compound & symmetry & case & functional & remark & substitution energy E$_{sub}$ [eV] \\
\hline
monoclinic GaAl$_{2}$N$_{3}$ & P2 & S$_{\mathrm{N}}$ defect (next to 2 Al and 2 Ga), 1/12 substitution & DFT (PBEsol) & doubtful: it relaxed to a cell whose proportions differ from the given one's by over 8% & 2.90 \\
CuC$_{2}$N$_{2}$S$_{2}$ & - & Li$_{\mathrm{Cu}}$ defect in a sheet, 1/5 substitution & DFT-LDA & - & -1.63 \\
hexagonal Mg$_{5}$Pb & P$\bar{6}$2m & In$_{\mathrm{Mg}}$ defect (next to 10 Mg and 2 Pb), 1/30 substitution & PET-OMAD-S (machine-learned potential) & - & -0.17 \\
alpha-WO$_{3}$ & P4/ncc & Nb$_{\mathrm{W}}$ defect, 1/8 substitution & PET-MAD-S 1.6 (machine-learned potential) & - & 0.20 \\
cubic Si$_{4}$Ge$_{3}$C & P$\bar{4}$3m & Pb$_{\mathrm{Ge}}$ defect, 1/12 substitution & PBE+D3(BJ) & doubtful: it includes the strain energy of another functional's geometry & 1.63 \\
rhombohedral InGaMgO$_{4}$ & R3m & Sb$_{\mathrm{Mg}}$ defect, 1/4 substitution & MACE-MPA-0 (machine-learned potential) & - & 4.95 \\
rhombohedral MgSiN$_{2}$ & R$\bar{3}$m & Zn$_{\mathrm{Mg}}$ defect, 1/7 substitution & DFT (PBEsol) & - & 2.24 \\
gamma-SnF$_{2}$ & P4$_{1}$2$_{1}$2 & In$_{\mathrm{Sn}}$ defect, 1/8 substitution & DFT-LDA & doubtful: it includes the strain energy of another functional's geometry & 0.88 \\
vacancy-ordered double perovskite Rb$_{2}$SnBr$_{6}$ & Fm$\bar{3}$m & Cs$_{\mathrm{Rb}}$ defect, 1/8 substitution & r2SCAN meta-GGA & - & -0.22 \\
cubic Ba$_{2}$ZrTiO$_{6}$ & Fm$\bar{3}$m & Sb$_{\mathrm{Zr}}$ defect, 1/4 substitution & r2SCAN meta-GGA & doubtful & 7.57 \\
Na9Sb2P & C2/m & Te substituting for Sb, 1 in 4 & SevenNet-l3i5 (machine-learned potential) & - & -1.17 \\
tetragonal WMoGeSi$_{3}$ & P4mm & Nb$_{\mathrm{Mo}}$ defect, 1/4 substitution & PBE+rVV10L & doubtful: it includes the strain energy of another functional's geometry & 0.00 \\
MoSiC2 & P3m1 & P substituting for C (site 4 of 6), 1 in 24 & DFT (PBEsol) & - & -1.09 \\
Ni & Fm-3m & Fe substituting for Ni, 1 in 27 & DFT (PBE) & - & -0.42 \\
monoclinic SnSi$_{4}$C$_{2}$Ge$_{3}$ & Cm & Sb$_{\mathrm{Ge}}$ defect (site 3 of 3), 1/9 substitution & DFT-LDA & doubtful: it includes the strain energy of another functional's geometry & 0.98 \\
orthorhombic YAlPAs & Pmm2 & Te$_{\mathrm{P}}$ defect, 1/8 substitution & r²SCAN+SOC & doubtful: it includes the strain energy of another functional's geometry & 0.37 \\
trigonal Zr$_{2}$SSe$_{2}$Te & P3m1 & I$_{\mathrm{Te}}$ defect (site 2 of 2), 1/8 substitution & MACE-MPA-0 (machine-learned potential) & doubtful: it includes the strain energy of another functional's geometry & -0.64 \\
monoclinic SnSi$_{3}$O$_{8}$ & C2 & Ge$_{\mathrm{Si}}$ defect (site 2 of 2), 1/6 substitution & DFT (PBEsol) & - & 3.69 \\
orthorhombic TaNb$_{2}$C$_{3}$ & Immm & Bi$_{\mathrm{Ta}}$ defect, biaxially strained by +2% in the (001) plane ({110} in cubic notation), substituted fraction 1/5 & r2SCAN meta-GGA & - & 7.47 \\
CeLaFe2Si2 & P4mm & Sr substituting for La, 1 in 4 & MACE-MPA-0 (machine-learned potential) & - & 0.87 \\
rhombohedral YScAl$_{2}$N$_{4}$ & R$\bar{3}$m & S$_{\mathrm{N}}$ defect (next to 3 Al and 3 Y), 1/16 substitution & DFT-LDA & doubtful: it includes the strain energy of another functional's geometry & 2.01 \\
InGaS3 & R32 & Cd substituting for In, 1 in 6 & DFT (PBEsol) & - & 1.28 \\
cubic Mg$_{3}$CuO$_{4}$ & Pm$\bar{3}$m & Au$_{\mathrm{Mg}}$ defect, 1/12 substitution & DFT (PBEsol) & - & 8.18 \\
InBP$_2$ & #115 & substitutional Zn impurity at the B site, site fraction 1/8 & DFT (PBE) & - & -1.45 \\